Compound  Space group  Functional  Interlayer distance in the bulk crystal [angstrom]  Closest interlayer contact distance [angstrom]
BiSe₆Sn₃  #11  r²SCAN+rVV10  8.97  3.31
NpSbTe₄  #12  r²SCAN+rVV10  6.65  3.84
ClH₂LuO₂  #11  r²SCAN+rVV10  6.30  2.45
Cl₃LiZn  #36  r²SCAN+rVV10  9.54  3.73
TaNi2Te3  P21/m  r²SCAN+rVV10  6.95  3.88
ErISe  #59  r²SCAN+rVV10  8.83  4.18
IrSe₄Ti  #12  r²SCAN+rVV10  6.12  3.60
Se₃V₂  #12  r²SCAN+rVV10  6.56  3.61
F₂O₂Pd  #2  r²SCAN+rVV10  4.32  2.78
Pd₂Te₃Ti  #11  r²SCAN+rVV10  6.67  3.69
C₄H₆ClN₃Zn  #14  r²SCAN+rVV10  7.26  2.37
Co3IrSe8  C2/m  r²SCAN+rVV10  5.14  3.22